First-principles data

According to BEEF-vdW on rev-vdW-DF2 geometries, an ordered monolayer of the thiol C11H25NS (R-SH → RS* + H*, R = 11-aminoundecyl, H* on a surface anion) on clean (0001) facet of α-phase Al₂O₃ (5.11 × 10¹⁴ molecules/cm², 1 per cell) (remark: not checked against measurements) has a monolayer formation energy per molecule from the uncoated substrate and the vapor (negative values favorable) of -1.81 eV.
At the r²SCAN+rVV10 on rev-vdW-DF2 geometries level, an ordered monolayer of the thiol C7H8S (R-SH → RS* + ½ H2, R = benzyl) on adsorbate-free Cu(111) surface (5.21 × 10¹⁴ molecules/cm², 2 per cell) (remark: not checked against measurements; without the metal adatoms that real thiolates bind) shows a monolayer formation energy per molecule from the uncoated substrate and the vapor (negative values favorable) of -1.51 eV.
According to rev-vdW-DF2, an ordered monolayer of the thiol C6H5F9S (R-SH → RS* + H*, R = 1H,1H,2H,2H-perfluorohexyl, H* on a surface anion) on bare Cu₂O(111) surface (3.23 × 10¹⁴ molecules/cm², 1 per cell) (remark: not checked against measurements; a non-stoichiometric surface may be more stable; includes a rearrangement of the surface) has a monolayer formation energy per molecule from the uncoated substrate and the vapor (negative values favorable) of -2.16 eV and a monolayer formation energy per unit area from the uncoated surface and the gas (negative if favourable) of -7.0 eV/nm².
At the r²SCAN+rVV10 on rev-vdW-DF2 geometries level, an ordered monolayer of the phosphonic acid C12H24F3O3P (R-PO(OH)2 → RPO3H* + ½ H2, R = 12,12,12-trifluorododecyl) on adsorbate-free W(110) surface (4.04 × 10¹⁴ molecules/cm², 2 per cell) (remark: not checked against measurements) shows a monolayer formation energy per molecule from the uncoated substrate and the vapor (negative values favorable) of -3.89 eV and a work function of the unfunctionalized surface of 5.02 eV.
According to rev-vdW-DF2, an ordered monolayer of the phosphonic acid C8H19O3P (R-PO(OH)2 → RPO3H* + H*, R = octyl, H* on a surface anion) on pristine m-HfO₂(001) (3.79 × 10¹⁴ molecules/cm², 1 per cell) (remark: not checked against measurements) has a monolayer formation energy per molecule from the uncoated substrate and the vapor (negative values favorable) of -3.98 eV and a monolayer formation energy per unit area from the uncoated surface and the gas (negative if favourable) of -15.1 eV/nm².
According to rev-vdW-DF2, an ordered monolayer of the amine C4H11N (R-NH2 → RNH2*, R = butyl) on adsorbate-free Ru(0001) surface (5.29 × 10¹⁴ molecules/cm², 1 per cell) (remark: not checked against measurements) has a monolayer formation energy per molecule from the uncoated substrate and the vapor (negative values favorable) of -1.28 eV, a monolayer formation energy per unit area from the uncoated surface and the gas (negative if favourable) of -6.8 eV/nm² and a work function of the unfunctionalized surface of 5.33 eV.
According to BEEF-vdW on rev-vdW-DF2 geometries, an ordered monolayer of the carboxylic acid C13H10O2 (R-COOH → RCOO* + H*, R = biphenyl-4-yl, H* on a surface anion) on bare (101)-oriented anatase TiO₂ substrate (5.17 × 10¹⁴ molecules/cm², 2 per cell) (remark: not checked against measurements; protons moved, so the layer isn't quite the equation's product) has a monolayer formation energy per molecule from the uncoated substrate and the vapor (negative values favorable) of -0.64 eV.
At the BEEF-vdW on rev-vdW-DF2 geometries level, an ordered monolayer of the silanetriol C12H12O3Si (O-H* + R-Si(OH)3 → O-Si(OH)2R* + H2O, R = biphenyl-4-yl) on α-SiO₂(0001) (quartz) bearing 9.7 geminal Si-OH groups per nm² (4.87 × 10¹⁴ molecules/cm², 2 per cell) (remark: not checked against measurements; the silanes aren't cross-linked; includes a rearrangement of the surface) shows a monolayer formation energy per molecule from the uncoated substrate and the vapor (negative values favorable) of -0.13 eV.
According to r²SCAN+rVV10 on rev-vdW-DF2 geometries, an ordered monolayer of the thiol C12H23F3S (R-SH → RS* + ½ H2, R = 12,12,12-trifluorododecyl) on bare Mo(110) (4.09 molecules per nm², 2 per cell) (remark: not checked against measurements) has a monolayer formation energy per molecule from the uncoated substrate and the vapor (negative values favorable) of -3.66 eV and a work function of the unfunctionalized surface of 4.77 eV.
At the optB88-vdW on rev-vdW-DF2 geometries level, an ordered monolayer of the carboxylic acid C12H24O2 (R-COOH → RCOO* + ½ H2, R = undecyl) on adsorbate-free Co(0001) surface (4.76 × 10¹⁴ molecules/cm², 1 per cell) (remark: not checked against measurements) shows a monolayer formation energy per molecule from the uncoated substrate and the vapor (negative values favorable) of -2.38 eV.